First-principles data

compound	symmetry	system	method	remark	result
O-atom loss on electron ionization of gaseous RuOF2 (products: RuF2⁺ + O + 2 e⁻)	-	-	PBE0-D3(BJ)//ωB97X-D3(BJ)	not checked against measurements	thermochemical threshold energy at 0 K 14.23 eV
4H-silicon carbide	P6_3mc, hexagonal	C(i)-Mg(Si) pair, 4H, q = -2, Cs symmetry	PBEsol at r²SCAN's lattice	-	bond length C-C (at the defect) 1.339 Å
aluminum nitride (AlN)	-	Al(N) defect, charge +3, spin 1/2, about C1 symmetry, nucleus: Al with 2 N at 2.00 to 2.08 Å and 4 Al at 2.31 to 2.61 Å, part of the defect and with the most spin	HSE06	this charge is never the stable one	quadrupole coupling eQVzz/h of ²⁷Al 16.0 MHz; field-gradient asymmetry η 0.28; net spin on the atom (in its Voronoi cell) 0.345 electrons; net s spin on the atom (in its PAW sphere) 0.017 electrons; net p spin on the atom (in its PAW sphere) 0.137 electrons; net d spin on the atom (in its PAW sphere) 0.011 electrons
a proton bound to O at the head-to-tail 90° domain wall on (011) in polar orthorhombic (Pca21) HfO2	-	a twin that exchanges b and c, by the operation (a,c,b), charge +1, defect at (0.25, 0.75, 0.25) of the non-polar parent's cell, O site 3-fold in one domain and 4-fold in the other, one defect per 74 Å² of wall, wall moving with oxygen staying in its cation tetrahedron	r²SCAN on r²SCAN+rVV10 geometries	not checked against measurements	barrier for the same area of wall without the defect 0.064 eV
amorphous InGaZnO4 with 6.9 OH groups/nm²	-	surface O atom (bonded to Zn, and to Mo of the adsorbate; 0.2 Å below the adsorbate-free surface's top heavy atom) beside intact adsorbed MoF6, surface coverage 0.86 nm⁻²	r²SCAN+rVV10	one small patch, and a learned potential made the glass; the surface is metastable, as it has a lower form; at best metastable, as a reacted form is lower; a bond of the surface opens	bond length O-Zn 2.05 Å; bond length O-Mo (to the adsorbate) 1.75 Å
elementary step H2* → 2H* on Mo(110) in the presence of 1.8 CH2CHCH2* per nm²	-	supercell area of 1.12 nm²	harmonic transition-state theory on rev-vdW-DF2	this method missed its lab check on clean surfaces' barriers	log10 of the backward rate constant in s⁻¹ (300 °C, per site at unit coverages) 3.9; log10 of the reaction probability per collision from the gas (300 °C, if the layer doesn't block it) 0.0
clean C54-TiSi2(001)	-	reaction [C2H3O2]* + Ru(tmm)(CO)3 → [C2H3O2]Ru(tmm)(CO)2* + CO (Ru(tmm)(CO)3 = tricarbonyl(trimethylenemethane)ruthenium) at a full inhibitor layer of acetic acid (bound by AcOH → C2H3O2* + H*; 3.2 per nm²), less one molecule per cell,, surface cell area 1.57 nm²	r²SCAN+rVV10	not checked against measurements; the slab has a lower form	reaction energy (from the separated reactants to the adsorbed products) 0.41 eV; reaction energy (from the separated reactants to the separated products) 0.39 eV
electron-impact ion-pair formation from gas-phase Mn(CO)5 producing Mn(CO)4⁻ and CO⁺	-	-	B2GP-PLYP-D3(BJ)//ωB97X-D3(BJ)	not checked against measurements	thermochemical threshold energy at 0 K 13.25 eV